Simulation summary

Compound & Space group & Functional & Bulk modulus [GPa] & experiment \\
\hline
γ-tellurium dioxide & - & DFT-r2SCAN & 28 & TeO2 (tetragonal, P41212): bulk modulus = 44.4 GPa \\
Be$_{3}$S$_{5}$Si & #20 & r2SCAN+rVV10 & 77 & - \\
AlAs$_{4}$B$_{2}$Ga & #82 & DFT-r2SCAN & 100 & - \\
PoTe2 & P-3m1 & r2SCAN+rVV10 & 24 & - \\
rubidium tantalate & #227 & DFT-r2SCAN & 144 & - \\
ThSi2-type YSi2 & I41/amd & DFT-r2SCAN & 91 & - \\
Ba$_{2}$GaIn$_{3}$P$_{4}$ & #156 & r2SCAN+rVV10 & 57 & - \\
S$_{4}$Tm$_{3}$ & #47 & r2SCAN+rVV10 & 79 & - \\
Ga$_{2}$N$_{4}$SnZn & #121 & DFT-r2SCAN & 173 & - \\
MnNi6Cu & Fm-3m & DFT-r2SCAN & 194 & - \\
AsCsO$_{3}$ & #33 & DFT-r2SCAN & 21 & - \\
AgBi$_{3}$ & #166 & r2SCAN+rVV10 & 61 & - \\